Compound, Space group, System, Theory, Remark, Result
Pd8AgZn2, Immm, "(001) surface, 11.9 Å film", DFT (r2SCAN), -, mean nearest-neighbour distance 2.606 angstrom; vertical distance between the film's topmost and bottommost nuclei 10.42 angstrom; minimum interatomic distance 2.519 angstrom
zirconium niobium molybdenum carbide Zr6NbMoC8, "C2/m, no. 12", "C-site S (site 2 of 4), 1 out of 24", DFT-LDA, doubtful: the cell's symmetry or starting geometry may have kept it from a lower structure, DOS near E_F (about ±0.4 eV) 0.265 states/eV per atom
Hf3S4Se2SnTe2, "Cm, no. 8", -, r²SCAN+D3(BJ), -, density 6.412 g/cm³; mean nearest-neighbour distance 2.602 angstrom; lattice parameter a 12.61 angstrom; b lattice parameter 7.498 angstrom; lattice parameter c 9.054 angstrom; β angle of the conventional unit cell 133.7 degrees
Lu2TlF7, Cmmm, "(100) surface, 6.9 Å film", HISS, -, E_vac − E_CBM 2.10 eV
Zn3In2Ge3N8, Cmm2, "neutral In vacancy (site 1 of 2), 32-atom cell", hybrid DFT (HSE06), "doubtful: the cell, or its vacuum, may be too small for this result", DOS near E_F (about ±0.4 eV) 0.075 states/eV per atom
Pd-In-Ga compound Pd8InGa2, "Immm, no. 71", "Pd-site Ni (next to 2 Ga, 2 In and 7 Pd), 1 out of 24", DFT (r2SCAN), -, lattice parameter a 4.087 angstrom; b lattice parameter 6.856 angstrom; lattice parameter c 12.09 angstrom; average distance from the impurity site to the 11 nearest atoms 2.739 angstrom; lattice volume change on a per-atom basis -0.858 %
yttrium aluminum gallium oxide Y4Al3GaO12, "P-1, no. 2", -, hybrid DFT (HSE06), -, calculated VBM–CBM gap 7.41 eV
cobalt palladium silicide CoPdSi4, "R-3m, no. 166", "neutral Si on the Co site, 24-atom host supercell, chemical potentials taken from the elemental phases", OFR2, doubtful: it includes the strain energy of another functional's geometry, formation energy E_f 3.69 eV